DFT results

TASK gives an O vacancy with added N near the interface of amorphous SiO2 on amorphous InGaZnO4 (1.3 Å into the amorphous InGaZnO4 from interface 1) (remark: one site in one model; a metastable level in HSE06; the passivant doesn't stay bonded at the defect; includes a wider rearrangement of the stack; an unsure charge correction; the same calculation in HSE06 missed its lab check) a (+4/+3) charge transition level above the VBM of amorphous InGaZnO4 of 1.46 eV. HSE06 predicts that Al on Ga's site with added F near the interface of amorphous Al2O3 on amorphous InGaZnO4 (0.4 Å into the amorphous InGaZnO4 from interface 1) (remark: one site in one model; a metastable level; the glass itself may hold the carrier; includes a wider rearrangement of the stack; involves a charge at which the stack's own anions bond to each other; this method missed its lab check) has a (+2/+1) charge transition level above the VBM of amorphous InGaZnO4 of 2.23 eV. HISS gives O-deficient site (V_O) with added H close to the a-HfO2/a-InGaZnO4 interface (1.1 Å into the amorphous HfO2 from interface 1) (remark: one site in one model; one charge is only metastable; the passivant doesn't stay bonded at the defect; includes a wider rearrangement of the stack; the same calculation in HSE06 missed its lab check) a (+3/+1) charge transition level above the VBM of amorphous InGaZnO4 of 4.47 eV.